Formula	System	Theory	Remark	Result
otherwise clean Si<sub>0.5</sub>Ge<sub>0.5</sub>(001)-(2×1) coherently strained to Si (−2.0% strain)	reaction CH2* → CH* + H* (decomposition of an adsorbed fragment; the group's H moves to a surface Si atom that is two bonds from its site) bridging the two atoms of one dimer (Si and Si), 2.36 nm² slab cell	rev-vdW-DF2//r²SCAN+rVV10	r2SCAN+rVV10 missed its lab check on barriers; one random arrangement of the alloy	forward reaction barrier, E<sub>a</sub>,fwd 2.07 eV; activation energy of the reverse reaction 1.73 eV
amorphous SiO2 with 4.1 OH per nm²	reaction O-H* + O-SiHCl2* → (O)2SiHCl* + HCl (later ligand exchange; following O-H* + SiHCl3 → O-SiHCl2* + HCl; the grafted Si is bonded to one O of the surface), 1.45 nm² cell	ωB97M-V//r²SCAN+rVV10 with a CCSD(T) cluster correction	r2SCAN+rVV10 missed its lab check on barriers; one patch of a glass that a learned potential made	forward reaction barrier, E<sub>a</sub>,fwd 1.17 eV; reverse activation barrier measured from the adsorbed final state 1.28 eV; overall energy barrier including desorption (largest rise from any state to a later one) 1.22 eV